First-principles data

According to PBEsol, the (010) surface plane of monoclinic Zn2Ag2TeO6 (#12) (9.2 Å film) has an E_surf of 0.6 J m-2. According to r2SCAN, the (11-20) surface plane of trigonal Al3Cu4Ag (#156) (4.1 Å film) has a DOS near E_F (about ±0.2 eV) of 0.415 states/eV per atom. According to PBEsol, the (101) surface of Ir3Ge (I4/mcm) (6.6 Å film) has an E_surf of 2.2 J m-2. According to WC, the Sb_Sn defect (site 2 of 3) in monoclinic ordered Sn0.5Ge0.5Te (#5) (1 in 9) (remark: doubtful: it includes the strain energy of another functional's geometry) has a substitution energy of 0.7 eV.